Computed values

Calculations on GeSiO4 (010) (Cmmm) (film 12.3 angstroms in thickness) with DFT (PBEsol) yield an electron affinity of 5.5 eV.
Calculations on YAl2N3 (100) (P21/m) (film 11.1 angstroms in thickness) with AM05 yield an electron affinity of 2.2 eV.
Calculations on the (001) surface of HfO2 (Pbca) (5.1 Å film) with DFT (PBE) yield an electron affinity of 4.3 eV. As measured, HfO2 (phase not stated) has an electron affinity of 2.5 eV.
With DFT-LDA, we obtain for a two-dimensional crystal of Ge4S2SeTe (Cm) (2L) (remark: doubtful) an electron affinity of 4.1 eV.
Calculations on CuP2 (001) (P21/c) (film 13.9 angstroms in thickness) with PBE+D3 yield an electron affinity of 5.1 eV.
With HSE06@PBE, we obtain for a sheet of 2H-WTe2 (P63/mmc) (1 layer) an electron affinity of 3.2 eV.
Calculations on a (110) film of Na2Te (about 8 Å thick) with r2SCAN meta-GGA yield an electron affinity of 2.4 eV.
With DFT (PBE), we obtain for CaCd2As2 (11-20) (P-3m1) (film 8.9 angstroms in thickness) an electron affinity of 3.9 eV.
Calculations on Na3In2CoO6 (010) (C2/m) (film 9.4 angstroms in thickness) with r2SCAN meta-GGA yield an electron affinity of 3.0 eV.
Calculations on MgHf2O5 (001) (Cmcm) (film 5.2 angstroms in thickness) with DFT (PBE) yield an electron affinity of 2.1 eV.
With HSE06@PBE, we obtain for a two-dimensional crystal of SnHfO3 (R-3) (1 ML) an electron affinity of 1.4 eV.
Calculations on alpha-quartz SiO2 (0001) (film 5.5 angstroms in thickness) with rSCAN yield an electron affinity of 4.6 eV. Measurements on SiO2 (amorphous) find an electron affinity of 0.9 eV (300 K, approximate).